Simulation summary

At the r2SCAN+rVV10 and r2SCAN level, Sr3ScP3 [Pnma] shows a frequency of the strongest IR mode of 315 cm^-1, an absolute infrared intensity of the most intense band of 665 km/mol, a total IR intensity of 3725 km/mol and an ωLO,max of 365 cm^-1.

According to r2SCAN+U and HSE06, the zinc iron tungsten oxide Zn2FeWO6 [P1] has a frequency of the strongest IR mode of 382 cm^-1, an absolute infrared intensity of the most intense band of 1233 km/mol, a total IR intensity of 10165 km/mol and an ωLO,max of 837 cm^-1.

According to r²SCAN, BaBiO2I [Cmcm] has a frequency of the strongest IR mode of 267 cm^-1, an absolute infrared intensity of the most intense band of 1466 km/mol, a total IR intensity of 2952 km/mol and an ωLO,max of 551 cm^-1.

According to r²SCAN, RbScCr2O8 [P-3m1] has a frequency of the strongest IR mode of 866 cm^-1, an absolute infrared intensity of the most intense band of 6905 km/mol, a total IR intensity of 12126 km/mol and an ωLO,max of 1045 cm^-1.

At the r²SCAN level, the potassium yttrium copper sulfide KY2CuS4 [Cmcm] shows a frequency of the strongest IR mode of 201 cm^-1, an absolute infrared intensity of the most intense band of 990 km/mol, a total IR intensity of 3355 km/mol and an ωLO,max of 341 cm^-1.

At the r2SCAN+U and PBEsol+U level, the nickel gallium fluoride NiGaF6 [R-3] shows a frequency of the strongest IR mode of 542 cm^-1, an absolute infrared intensity of the most intense band of 1034 km/mol, a total IR intensity of 2827 km/mol and an ωLO,max of 640 cm^-1.

At the r2SCAN+U and HSE06 level, FeAs2O6 [C2/m] shows a frequency of the strongest IR mode of 547 cm^-1, an absolute infrared intensity of the most intense band of 1360 km/mol, a total IR intensity of 6026 km/mol and an ωLO,max of 777 cm^-1.

At the r²SCAN level, BaSnSi2O6 [Cmcm] shows a frequency of the strongest IR mode of 945 cm^-1, an absolute infrared intensity of the most intense band of 1951 km/mol, a total IR intensity of 7735 km/mol and an ωLO,max of 1193 cm^-1.

At the r²SCAN level, BiWSbO6 [C2] shows a frequency of the strongest IR mode of 701 cm^-1, an absolute infrared intensity of the most intense band of 1913 km/mol, a total IR intensity of 11942 km/mol and an ωLO,max of 1005 cm^-1.

At the r2SCAN+U and HSE06 level, sodium manganese orthosilicate [Pc] shows a frequency of the strongest IR mode of 880 cm^-1, an absolute infrared intensity of the most intense band of 747 km/mol, a total IR intensity of 3886 km/mol and an ωLO,max of 983 cm^-1.

At the r2SCAN+rVV10 and r2SCAN level, the cesium cadmium chloride Cs3CdCl5 [I4/mcm] shows a frequency of the strongest IR mode of 266 cm^-1, an absolute infrared intensity of the most intense band of 202 km/mol, a total IR intensity of 804 km/mol and an ωLO,max of 288 cm^-1.

According to r2SCAN and HSE06, CuCd(AsO4)(OH) [Pnma] has a frequency of the strongest IR mode of 3178 cm^-1, an absolute infrared intensity of the most intense band of 2829 km/mol, a total IR intensity of 7134 km/mol and an ωLO,max of 3243 cm^-1.

According to r²SCAN, BaCl2·H2O [Pnma] has a frequency of the strongest IR mode of 3565 cm^-1, an absolute infrared intensity of the most intense band of 752 km/mol, a total IR intensity of 2538 km/mol and an ωLO,max of 3749 cm^-1.

According to r2SCAN+U and HSE06, O3-NaVS2 [R-3m] has a frequency of the strongest IR mode of 263 cm^-1, an absolute infrared intensity of the most intense band of 736 km/mol, a total IR intensity of 1662 km/mol and an ωLO,max of 381 cm^-1.

According to r²SCAN, perovskite BiRhO3 has a frequency of the strongest IR mode of 27 cm^-1, an absolute infrared intensity of the most intense band of 605 km/mol, a total IR intensity of 3931 km/mol and an ωLO,max of 578 cm^-1.

According to r2SCAN+U and HSE06, beta-cobalt tetraborate has a frequency of the strongest IR mode of 873 cm^-1, an absolute infrared intensity of the most intense band of 2037 km/mol, a total IR intensity of 12022 km/mol and an ωLO,max of 1347 cm^-1.

At the r2SCAN+rVV10 and r2SCAN level, the yttrium silver bismuth sulfide Y4AgBiS8 [R3m] shows a frequency of the strongest IR mode of 208 cm^-1, an absolute infrared intensity of the most intense band of 1823 km/mol, a total IR intensity of 6611 km/mol and an ωLO,max of 352 cm^-1.

According to r²SCAN, bixbyite yttrium(III) oxide has a frequency of the strongest IR mode of 360 cm^-1, an absolute infrared intensity of the most intense band of 1561 km/mol, a total IR intensity of 4200 km/mol and an ωLO,max of 620 cm^-1.

At the r2SCAN+rVV10 and r2SCAN level, CaYBiSe4 [P2/m] shows a frequency of the strongest IR mode of 190 cm^-1, an absolute infrared intensity of the most intense band of 430 km/mol, a total IR intensity of 2326 km/mol and an ωLO,max of 245 cm^-1.

At the r²SCAN level, La2Ag2O2TeSe [P4mm] shows a frequency of the strongest IR mode of 277 cm^-1, an absolute infrared intensity of the most intense band of 2970 km/mol, a total IR intensity of 5635 km/mol and an ωLO,max of 510 cm^-1.

At the r²SCAN level, GeF3 [R-3] shows a frequency of the strongest IR mode of 526 cm^-1, an absolute infrared intensity of the most intense band of 525 km/mol, a total IR intensity of 1624 km/mol and an ωLO,max of 654 cm^-1.

According to r²SCAN, RbHo2Cu3S5 [Cmcm] has a frequency of the strongest IR mode of 210 cm^-1, an absolute infrared intensity of the most intense band of 812 km/mol, a total IR intensity of 3170 km/mol and an ωLO,max of 349 cm^-1.

At the r2SCAN+U and HSE06 level, La2MgCrO6 [C2/m] shows a frequency of the strongest IR mode of 347 cm^-1, an absolute infrared intensity of the most intense band of 1345 km/mol, a total IR intensity of 10620 km/mol and an ωLO,max of 740 cm^-1.

According to r²SCAN, the scandium aluminum oxide Sc3AlO6 [R-3] has a frequency of the strongest IR mode of 401 cm^-1, an absolute infrared intensity of the most intense band of 1986 km/mol, a total IR intensity of 9856 km/mol and an ωLO,max of 762 cm^-1.

According to r2SCAN+rVV10 and r2SCAN, MgCdSeS [P3m1] has a frequency of the strongest IR mode of 315 cm^-1, an absolute infrared intensity of the most intense band of 504 km/mol, a total IR intensity of 1111 km/mol and an ωLO,max of 357 cm^-1.

According to r²SCAN, LGS [P3] has a frequency of the strongest IR mode of 507 cm^-1, an absolute infrared intensity of the most intense band of 1323 km/mol, a total IR intensity of 16568 km/mol and an ωLO,max of 983 cm^-1.

According to r2SCAN+U+rVV10 and HSE06, the chromium tin fluoride CrSn2F6 [P-1] has a frequency of the strongest IR mode of 467 cm^-1, an absolute infrared intensity of the most intense band of 573 km/mol, a total IR intensity of 2939 km/mol and an ωLO,max of 557 cm^-1.

According to r²SCAN, the barium strontium tin oxide Ba2SrSn2O7 [I4/mmm] has a frequency of the strongest IR mode of 249 cm^-1, an absolute infrared intensity of the most intense band of 2706 km/mol, a total IR intensity of 8839 km/mol and an ωLO,max of 778 cm^-1.

According to r2SCAN+rVV10 and r2SCAN, rubidium germanium triiodide [P212121] has a frequency of the strongest IR mode of 44 cm^-1, an absolute infrared intensity of the most intense band of 244 km/mol, a total IR intensity of 796 km/mol and an ωLO,max of 172 cm^-1.

According to r2SCAN+U and HSE06, the barium lanthanum nickel oxide BaLa2NiO5 [Immm] has a frequency of the strongest IR mode of 252 cm^-1, an absolute infrared intensity of the most intense band of 1585 km/mol, a total IR intensity of 7266 km/mol and an ωLO,max of 681 cm^-1.

At the r2SCAN+U and HSE06 level, Mn3O2(BO3) [Pbam] shows a frequency of the strongest IR mode of 1201 cm^-1, an absolute infrared intensity of the most intense band of 1471 km/mol, a total IR intensity of 7096 km/mol and an ωLO,max of 1312 cm^-1.

At the r2SCAN+rVV10 and r2SCAN level, the calcium tin phosphide CaSn2P2 [P63/mmc] shows a frequency of the strongest IR mode of 259 cm^-1, an absolute infrared intensity of the most intense band of 1796 km/mol, a total IR intensity of 2170 km/mol and an ωLO,max of 333 cm^-1.